Compound, Case, Functional, Remark, Nuclear quadrupole coupling constant C_Q of ⁷¹Ga [MHz], η (EFG)
amorphous InGaZnO4 of low density (5.24 g/cm³), "Ga atom (bonded to 4 O at 1.82 to 1.87 Å) (the lower in coupling of 2 such), defect-free, quenched sample 6", r2SCAN meta-GGA, such values missed their lab check; a learned potential made the glass, 12.6, 0.35